Computed values

| crystal | symmetry | system | functional | remark | result |
|---|---|---|---|---|---|
| La2Pd4Ga3Al | P-4m2 | - | HSE06 | - | density of states within about 0.4 eV of the Fermi level 0.561 states/eV per atom |
| SnGe6Si | Cm, no. 8 | point defect V(Sn)^0 (next to 2 Ge and 2 Si), supercell of 32 atoms | rMS-RPBEl | - | density of states within about 0.4 eV of the Fermi level 0.152 states/eV per atom |
| fcc YH2 | - | - | LDA | - | density of states within about 0.4 eV of the Fermi level 0.211 states/eV per atom |
| Ca2Rh3CuSb4 | C222 | Cd substituting for Ca, 1 in 6 | PBEsol | - | density of states within about 0.4 eV of the Fermi level 0.542 states/eV per atom |
| Y4Co4InGa | P4/m, no. 83 | - | LDA | - | density of states within about 0.4 eV of the Fermi level 0.958 states/eV per atom; spin polarisation near the Fermi level -7.56 %; largest spin moment on one atom 0.266 μB |
| K4PtP2 | R-3m, no. 166 | point defect Ba(K) (6-fold site), 1 of 16 replaced | r²SCAN+rVV10 | doubtful: a missing or small moment may come from starting with too little spin, or none | density of states within about 0.4 eV of the Fermi level 0.648 states/eV per atom |
| D022 TaAl3 | - | - | v2-sregTM | - | density of states within about 0.4 eV of the Fermi level 0.179 states/eV per atom |
| Ba2AgZn3Sn4 | P-4m2, no. 115 | point defect V(Sn)^0 (site 2 of 3), supercell of 30 atoms | PBEsol | - | density of states within about 0.4 eV of the Fermi level 0.310 states/eV per atom |
| MgAgZn | P-6m2, no. 187 | - | PBEsol | - | density of states within about 0.4 eV of the Fermi level 0.264 states/eV per atom |
| InSb2Te3Se | Pm, no. 6 | - | LDA | - | density of states within about 0.4 eV of the Fermi level 0.379 states/eV per atom |
| MgAg2Zn | Fm-3m, no. 225 | - | SOGGA | - | density of states within about 0.4 eV of the Fermi level 0.276 states/eV per atom |
| Ca6Pd5Ag | Cmmm | neutral Ca-on-Pd antisite (site 3 of 3), 36-atom cell | optB88-vdW | - | density of states within about 0.4 eV of the Fermi level 0.384 states/eV per atom |
| Ti2TaRuAl4 | Pmm2 | Sc substituting for Ta, 1 in 4 | r²SCAN+SOC | - | density of states within about 0.4 eV of the Fermi level 0.645 states/eV per atom |
| ZrIr7 | Fm-3m, no. 225 | - | LDA | - | density of states within about 0.4 eV of the Fermi level 0.755 states/eV per atom |
| SrYGa4 | I-4m2, no. 119 | point defect La(Sr), 1 of 5 replaced | r²SCAN+SOC | - | density of states within about 0.4 eV of the Fermi level 0.509 states/eV per atom |
| Pt2Si | P31m, no. 157 | - | HSE06 | - | density of states within about 0.4 eV of the Fermi level 0.140 states/eV per atom |
| In8N3As5 | I-4m2, no. 119 | point defect V(As)^0 (site 1 of 2), supercell of 32 atoms | AM05 | - | density of states within about 0.4 eV of the Fermi level 0.191 states/eV per atom |
| SrAu6Ga4 | P-6m2, no. 187 | point defect Sn(Ga) (9-fold site), 1 of 12 replaced | HSE12 | - | density of states within about 0.4 eV of the Fermi level 0.272 states/eV per atom |
| Ti2MoAu | P4/mmm | - | PBEsol | - | density of states within about 0.4 eV of the Fermi level 0.851 states/eV per atom |
| Au3Ag3Ga | P63/m | Pb substituting for Ga, 1 in 4 | LDA | - | density of states within about 0.4 eV of the Fermi level 0.288 states/eV per atom |
| LaRuGe3 | I4mm | - | HISS | - | density of states within about 0.4 eV of the Fermi level 0.285 states/eV per atom |
| Nb8V | I4/mmm, no. 139 | - | r2SCAN | - | density of states within about 0.4 eV of the Fermi level 1.384 states/eV per atom |
| NbS | P3m1, no. 156 | point defect Ba(Nb), 1 of 18 replaced | r2SCAN | - | density of states within about 0.4 eV of the Fermi level 0.608 states/eV per atom |
| TiWMn4 | F-43m, no. 216 | point defect Zr(Ti), 1 of 4 replaced | HSE06 | - | density of states within about 0.4 eV of the Fermi level 0.717 states/eV per atom |